Relaxed structures from a DFT study of the aqueous equilibrium [Zr(OH)4(H2O)2] + C7H6O3 ⇌ [Zr(C7H5O3)(OH)3(H2O)2] + H2O; ligand, in any protonation state: salicylate

They can include metastable forms and fragments. Learned potentials proposed many of the starting structures.

A dissolved species (7 C, 10 H, 7 O and 1 Zr atoms, singlet), relaxed in B3LYP-D4 in a continuum of water:
25
pbc="F F F"
Zr -0.538 -1.155 -1.664
O -0.951 0.16 -0.131
C -0.216 0.942 0.654
C -0.77 1.397 1.87
C -0.046 2.222 2.723
C 1.256 2.626 2.386
C 1.809 2.192 1.187
C 1.103 1.35 0.305
C 1.767 0.939 -0.967
O 1.195 0.021 -1.699
O 2.84 1.451 -1.32
H -1.785 1.079 2.122
H -0.498 2.556 3.661
H 1.827 3.272 3.056
H 2.819 2.498 0.909
O -2.443 -2.272 -1.068
O 0.206 -2.328 0.214
O 0.384 -2.665 -2.597
O -1.588 -0.409 -3.177
H -0.147 -2.114 1.092
H -2.394 -3.008 -0.436
H 1.131 -3.238 -2.379
H -2.23 0.315 -3.168
H 0.336 -3.289 0.191
H -3.066 -2.541 -1.763

A dissolved species (7 C, 12 H, 8 O and 1 Zr atoms, singlet), relaxed in B3LYP-D4 in a continuum of water:
28
pbc="F F F"
Zr 0.927 -1.581 -2.164
O -1.536 2.712 1.223
C -1.029 1.786 2.062
C -1.184 1.979 3.444
C -0.675 1.043 4.34
C -0.004 -0.103 3.881
C 0.151 -0.298 2.514
C -0.353 0.633 1.584
C -0.188 0.413 0.132
O 0.418 -0.643 -0.266
O -0.648 1.264 -0.689
H -1.707 2.871 3.794
H -0.803 1.206 5.413
H 0.392 -0.832 4.59
H 0.669 -1.181 2.137
O 2.834 -1.867 -1.673
O 0.189 -3.358 -1.656
O 1.332 0.696 -2.567
O 1.001 -1.741 -4.156
O -1.253 -0.767 -2.54
H -1.329 2.399 0.299
H 3.641 -1.378 -1.881
H -0.649 -3.802 -1.847
H 1.297 0.987 -3.492
H 0.666 1.232 -2.081
H 0.698 -1.155 -4.861
H -1.493 -0.605 -3.467
H -1.364 0.089 -2.074

A dissolved species (7 C, 12 H, 8 O and 1 Zr atoms, singlet), relaxed in B3LYP-D4 in a continuum of water:
28
pbc="F F F"
Zr -1.159 1.001 0.721
O 0.62 0.201 0.006
C 1.007 -0.744 -0.848
C 2.351 -1.178 -0.814
C 2.808 -2.152 -1.694
C 1.94 -2.722 -2.64
C 0.617 -2.299 -2.686
C 0.124 -1.319 -1.802
C -1.305 -0.909 -1.902
O -1.786 -0.122 -0.981
O -2.024 -1.314 -2.832
H 3.019 -0.727 -0.077
H 3.852 -2.474 -1.645
H 2.299 -3.488 -3.33
H -0.071 -2.73 -3.415
O 0.782 2.442 1.599
O -2.922 0.297 1.441
O -0.336 -0.158 2.592
O -1.809 2.488 2.592
O -1.522 2.662 -0.332
H 1.56 2.08 1.143
H 0.719 3.363 1.299
H -3.384 -0.459 1.05
H 0.608 -0.05 2.795
H -0.808 -0.04 3.433
H -2.483 2.059 3.143
H -1.085 2.719 3.196
H -1.612 3.571 -0.014

A dissolved species (7 C, 10 H, 7 O and 1 Zr atoms, singlet), relaxed in B3LYP-D4 in a continuum of water:
25
pbc="F F F"
Zr 1.353 -1.622 -1.047
O -0.476 -1.212 -0.132
C -1.166 -0.198 0.341
C -2.335 -0.453 1.098
C -3.093 0.586 1.615
C -2.724 1.929 1.4
C -1.588 2.205 0.659
C -0.793 1.164 0.12
C 0.386 1.483 -0.671
O 1.175 0.65 -1.155
O 0.609 2.774 -0.88
H -2.619 -1.495 1.263
H -3.989 0.357 2.198
H -3.325 2.741 1.812
H -1.291 3.24 0.484
O 1.538 -3.533 -0.444
O 0.577 -1.931 -2.872
O 2.093 -1.036 1.142
O 3.269 -1.223 -1.535
H 1.423 2.882 -1.408
H 1.82 -3.857 0.422
H 1.06 -2 -3.707
H 2.932 -0.551 1.195
H 1.471 -0.548 1.705
H 3.691 -0.356 -1.603

A dissolved species with 12 outer waters (7 C, 36 H, 20 O and 1 Zr atoms, singlet), relaxed in B3LYP-D4 in a continuum of water:
64
pbc="F F F"
Zr 1.783 -0.843 -0.267
O -0.431 3.607 3.149
C -0.449 2.463 3.863
C -1.074 2.468 5.121
C -1.112 1.305 5.885
C -0.53 0.116 5.415
C 0.084 0.106 4.169
C 0.137 1.268 3.374
C 0.78 1.238 2.04
O 1.234 0.121 1.613
O 0.859 2.303 1.362
H -1.523 3.396 5.48
H -1.6 1.324 6.863
H -0.562 -0.791 6.022
H 0.537 -0.808 3.784
O 3.742 -0.929 0.235
O 1.039 -2.598 0.377
O 2.129 1.424 -0.809
O 1.965 -1.234 -2.228
O -0.292 -0.189 -0.756
H 0.062 3.407 2.307
H 4.383 -0.305 -0.149
H 0.51 -3.125 -0.259
H 1.715 1.709 -1.663
H 1.688 1.939 -0.08
H 1.253 -1.537 -2.832
H -0.616 0.06 -1.661
H -0.938 0.15 -0.088
O 1.197 1.953 -3.324
H 2.011 1.491 -3.659
H 1.235 2.853 -3.681
O -1.394 -2.052 1.794
H -1.57 -1.096 1.711
H -0.509 -2.182 1.386
O -2.911 -2.614 -0.484
H -2.454 -2.43 0.371
H -3.103 -1.726 -0.863
O -3.416 -0.025 -1.472
H -4.301 0.181 -1.856
H -2.756 0.216 -2.15
O -5.942 0.518 -2.434
H -6.057 1.445 -2.698
H -6.172 0.01 -3.229
O -0.188 -2.149 -3.759
H -0.086 -2.649 -4.582
H -0.431 -2.808 -3.058
O 4.823 1.281 -1.414
H 3.922 1.536 -1.114
H 5.383 2.054 -1.247
O -1.114 0.386 -3.23
H -0.842 -0.494 -3.578
H -0.354 0.986 -3.408
O 3.414 0.436 -3.787
H 2.938 -0.248 -3.245
H 4.056 0.811 -3.15
O -2.243 0.559 0.937
H -2.853 0.499 0.164
H -2.238 1.486 1.219
O 3.71 -0.954 3.007
H 3.828 -0.961 2.027
H 2.796 -0.641 3.104
O -0.716 -3.711 -1.605
H -1.569 -3.348 -1.237
H -0.865 -4.661 -1.725

A dissolved species with 12 outer waters (7 C, 36 H, 20 O and 1 Zr atoms, singlet), relaxed in B3LYP-D4 in a continuum of water:
64
pbc="F F F"
Zr -0.246 0.211 0.465
O 0.347 4.466 4.727
C -0.288 3.395 5.248
C -0.634 3.419 6.609
C -1.288 2.332 7.18
C -1.611 1.201 6.412
C -1.271 1.174 5.065
C -0.609 2.26 4.46
C -0.25 2.219 3.024
O -0.563 1.169 2.355
O 0.348 3.198 2.498
H -0.379 4.301 7.2
H -1.551 2.364 8.241
H -2.124 0.352 6.869
H -1.513 0.305 4.451
O 1.604 -0.454 0.877
O -1.376 -1.378 0.915
O 0.487 2.31 -0.036
O -0.049 -0.126 -1.561
O -2.251 1.196 -0.155
H 0.506 4.262 3.766
H 2.392 -0.243 0.33
H -1.745 -1.949 0.205
H 1.297 2.418 -0.614
H 0.6 2.823 0.803
H -0.851 -0.414 -2.02
H -2.711 0.638 -0.856
H -2.183 2.091 -0.522
O 2.533 2.436 -1.738
H 1.968 2.23 -2.516
H 3.002 1.592 -1.54
O 1.7 -3.162 0.907
H 1.711 -2.165 0.915
H 2.624 -3.435 1.005
O -0.429 -3.155 2.793
H 0.402 -3.345 2.312
H -0.855 -2.495 2.196
O 3.595 -0.039 -1.041
H 3.159 -0.702 -1.632
H 4.532 -0.281 -1.003
O 0.544 -3.752 -1.495
H 0.962 -3.618 -0.605
H 0.644 -4.696 -1.69
O -2.144 0.588 -4.301
H -1.792 -0.194 -4.791
H -1.339 1.089 -4.063
O 1.539 -0.61 -5.065
H 1.789 -1.056 -4.213
H 2.299 -0.709 -5.658
O 0.558 1.604 -3.573
H 0.965 0.981 -4.21
H 0.352 1.03 -2.792
O 1.937 -1.566 -2.575
H 1.653 -2.477 -2.349
H 1.197 -1.014 -2.192
O -3.318 -0.376 -2.007
H -2.934 -1.266 -1.856
H -2.93 -0.057 -2.861
O -2.082 -2.865 -1.336
H -1.165 -3.219 -1.45
H -2.653 -3.644 -1.26
O -0.981 -1.544 -5.63
H -1.088 -2.372 -5.138
H -0.04 -1.28 -5.483

A dissolved species with 12 outer waters (7 C, 34 H, 19 O and 1 Zr atoms, singlet), relaxed in B3LYP-D4 in a continuum of water:
61
pbc="F F F"
Zr 0.527 0.237 -0.023
O -0.103 1.701 1.309
C 0.495 2.515 2.177
C -0.286 3.133 3.177
C 0.29 3.998 4.1
C 1.665 4.278 4.051
C 2.442 3.68 3.066
C 1.889 2.793 2.121
C 2.795 2.196 1.096
O 2.33 1.24 0.338
O 3.964 2.59 0.971
H -1.356 2.912 3.206
H -0.337 4.461 4.867
H 2.119 4.956 4.777
H 3.512 3.887 3.013
O -1.413 -0.918 -0.268
O 0.537 -0.97 1.868
O 1.637 -1.238 -0.901
O -0.116 1.238 -1.658
H -0.266 -0.902 2.472
H -1.45 -1.865 0.051
H 2.436 -1.015 -1.441
H -0.926 1.801 -1.599
H 0.769 -1.918 1.748
H -1.671 -0.934 -1.224
O 3.584 -0.468 -2.69
H 3.087 0.352 -2.92
H 3.33 -1.117 -3.386
O 2.061 1.814 -3.198
H 1.788 1.881 -4.125
H 1.225 1.657 -2.691
O -1.529 -0.727 -2.998
H -0.932 0.014 -2.737
H -0.928 -1.5 -3.105
O -2.585 2.489 -1.345
H -2.777 2.141 -0.452
H -3.106 1.909 -1.948
O -3.881 0.725 -3.085
H -4.613 0.259 -2.654
H -3.15 0.069 -3.127
O -2.799 1.082 1.271
H -2.604 0.299 0.721
H -1.902 1.466 1.401
O -1.391 -3.456 0.548
H -1.731 -4.089 -0.103
H -0.413 -3.603 0.592
O 0.428 -2.673 -2.856
H 0.179 -3.551 -2.529
H 0.83 -2.2 -2.077
O -2.568 -3.264 3.037
H -2.2 -3.418 2.135
H -3.528 -3.358 2.939
O 2.615 -2.37 -4.517
H 1.822 -2.597 -3.975
H 3.148 -3.18 -4.536
O 1.297 -3.349 0.727
H 2.026 -3.968 0.876
H 1.598 -2.691 0.046
O -1.626 -0.713 3.358
H -2.181 -0.118 2.818
H -2.055 -1.602 3.29

A dissolved species with 12 outer waters (7 C, 34 H, 19 O and 1 Zr atoms, singlet), relaxed in B3LYP-D4 in a continuum of water:
61
pbc="F F F"
Zr 0.388 1.161 -0.961
O -0.221 2.268 0.707
C 0.413 2.893 1.698
C -0.326 3.295 2.831
C 0.29 3.948 3.893
C 1.666 4.222 3.86
C 2.405 3.833 2.75
C 1.81 3.169 1.657
C 2.679 2.797 0.508
O 2.143 2.199 -0.517
O 3.898 3.05 0.521
H -1.395 3.077 2.858
H -0.308 4.245 4.759
H 2.151 4.734 4.694
H 3.475 4.038 2.707
O -1.49 -0.024 -0.721
O 0.994 -0.379 0.646
O 1.467 -0.015 -2.222
O -0.538 2.188 -2.429
H 0.288 -0.428 1.329
H -1.6 -0.375 0.21
H 1.043 -0.757 -2.68
H -1.277 2.8 -2.291
H 0.968 -1.289 0.228
H -1.476 -0.814 -1.339
O -3.353 0.7 3.013
H -3.315 1.309 2.233
H -4.26 0.359 3.024
O -1.236 -3.531 1.371
H -0.538 -3.38 0.695
H -2.027 -3.82 0.868
O 4.019 -0.848 -1.927
H 3.104 -0.477 -2.027
H 4.525 -0.174 -1.418
O 0.684 -2.764 -0.529
H 1.589 -3.048 -0.814
H 0.182 -2.526 -1.337
O -2.994 2.289 0.784
H -3.241 1.714 0.044
H -2.007 2.301 0.754
O -3.04 -3.877 -2.73
H -3.859 -3.618 -3.178
H -3.298 -4.032 -1.791
O -1.142 -1.929 -2.522
H -1.185 -1.28 -3.264
H -1.855 -2.599 -2.67
O 5.495 1.131 -0.631
H 6.016 0.808 0.119
H 4.919 1.84 -0.252
O 3.295 -3.316 -1.077
H 3.639 -2.429 -1.365
H 3.504 -3.918 -1.807
O -1.436 -0.843 1.805
H -1.508 -1.828 1.806
H -2.162 -0.452 2.345
O -1.175 0.2 -4.291
H -0.995 0.952 -3.675
H -2.044 0.391 -4.674
O -3.578 -4.265 -0.03
H -4.307 -3.703 0.28
H -3.864 -5.171 0.172

A dissolved species with 12 outer waters (7 C, 38 H, 21 O and 1 Zr atoms, singlet), relaxed in B3LYP-D4 in a continuum of water:
67
pbc="F F F"
Zr -0.548 -1.026 -0.737
O -2.56 3.426 2.865
C -1.93 2.522 3.651
C -1.79 2.801 5.019
C -1.142 1.891 5.85
C -0.627 0.69 5.338
C -0.766 0.411 3.983
C -1.413 1.316 3.118
C -1.537 1.021 1.67
O -1.043 -0.064 1.226
O -2.12 1.86 0.911
H -2.195 3.737 5.409
H -1.038 2.12 6.914
H -0.123 -0.02 5.997
H -0.372 -0.516 3.566
O 1.337 -0.775 0.046
O -1.669 -2.574 -0.023
O -0.126 1.499 -1.109
O -0.487 -0.907 -2.75
O -2.643 -0.049 -1.045
H -2.547 3.048 1.937
H 1.505 -0.085 0.726
H -2.462 -2.391 0.505
H -0.303 1.707 -2.057
H -0.828 1.942 -0.593
H -0.696 -1.667 -3.342
H -2.891 0.285 -1.95
H -2.723 0.724 -0.443
O 0.606 -3.009 -1.305
H 1.228 -3.303 -0.614
H 1.107 -3.037 -2.164
O 3.037 -1.334 3.25
H 2.948 -1.974 2.504
H 3.974 -1.357 3.493
O -0.98 -3.195 -4.264
H -0.025 -3.388 -4.163
H -1.425 -3.645 -3.508
O 2.38 2.494 -0.319
H 1.486 2.227 -0.631
H 2.451 2.042 0.546
O 2.619 -0.618 -4.201
H 2.862 -0.286 -3.295
H 3.431 -0.545 -4.724
O 1.787 -3.141 -3.711
H 2.52 -3.765 -3.824
H 2.146 -2.242 -3.946
O -0.66 1.47 -3.787
H -0.042 1.674 -4.505
H -0.519 0.504 -3.541
O 2.155 0.995 2.099
H 2.515 0.207 2.578
H 1.422 1.315 2.645
O -2.373 -4.23 -2.089
H -2.111 -5.128 -1.837
H -2.116 -3.661 -1.318
O 3.238 0.107 -1.673
H 2.557 -0.334 -1.1
H 3.147 1.042 -1.397
O -1.563 6.069 3.037
H -0.67 6.045 2.661
H -1.889 5.149 2.955
O 2.574 -2.9 0.972
H 2.156 -2.066 0.601
H 3.419 -2.991 0.507
O -3.316 0.918 -3.471
H -2.441 1.275 -3.751
H -3.897 1.689 -3.393

A dissolved species with 12 outer waters (7 C, 38 H, 21 O and 1 Zr atoms, singlet), relaxed in B3LYP-D4 in a continuum of water:
67
pbc="F F F"
Zr 1.238 -0.787 -0.804
O -1.353 3.372 2.714
C -0.688 2.512 3.524
C -0.794 2.68 4.912
C -0.128 1.806 5.768
C 0.649 0.754 5.259
C 0.749 0.583 3.882
C 0.086 1.452 2.995
C 0.179 1.252 1.529
O 0.811 0.233 1.099
O -0.376 2.088 0.75
H -1.4 3.501 5.299
H -0.215 1.946 6.849
H 1.17 0.074 5.937
H 1.345 -0.231 3.467
O 3.171 -0.754 -0.196
O 0.273 -2.332 0.047
O 1.674 1.542 -1.178
O 1.097 -0.804 -2.868
O -0.932 0.146 -1.07
H -1.123 3.103 1.776
H 3.569 0.073 0.145
H -0.214 -2.253 0.9
H 1.866 1.875 -2.101
H 0.972 2.103 -0.796
H 0.446 -0.234 -3.312
H -1.246 0.242 -2.012
H -0.952 1.03 -0.641
O 2.406 -2.933 -1.618
H 3.291 -2.688 -1.931
H 1.947 -3.287 -2.41
O 0.78 -3.216 -3.922
H 1.232 -3.303 -4.774
H 0.909 -2.266 -3.641
O -2.983 -0.953 0.492
H -2.298 -0.518 -0.062
H -3.65 -0.253 0.696
O -2.107 -3.192 -1.082
H -2.677 -2.555 -0.61
H -1.202 -2.952 -0.763
O -1.564 0.099 -3.648
H -1.796 -0.865 -3.754
H -2.305 0.602 -4.017
O -4.103 2.804 2.958
H -4.618 3.625 2.923
H -3.168 3.086 2.864
O -1.972 -2.572 -3.756
H -1.065 -2.891 -3.957
H -2.084 -2.797 -2.797
O 3.312 -2.437 1.995
H 2.431 -2.841 2.019
H 3.278 -1.843 1.205
O 3.369 -0.118 -4.149
H 2.559 -0.476 -3.697
H 3.32 -0.445 -5.06
O 2.4 2.376 -3.597
H 2.795 1.533 -3.934
H 1.667 2.571 -4.201
O -4.855 0.972 1.057
H -4.575 1.658 1.713
H -5.086 1.468 0.258
O 3.832 1.923 0.564
H 3.102 1.979 -0.091
H 4.598 2.317 0.122
O -1.309 -2.045 2.338
H -1.675 -2.896 2.621
H -2.012 -1.64 1.77
